Computed values

Calculations on BiTb2Na3S6 (space group C2/m, #12) with r²SCAN (remark: 4f levels left out) yield an E_hull of 0.0 meV atom⁻¹, a mass per unit volume of 4.70 g/cm³ and a formation enthalpy with spin-orbit coupling of -1.694 eV per atom.
With r²SCAN, we obtain for AgBS4O14 (space group P21/c, #14) an E_hull of 0.0 meV atom⁻¹, an E_coh of 4.36 eV per atom and a mass per unit volume of 2.69 g/cm³.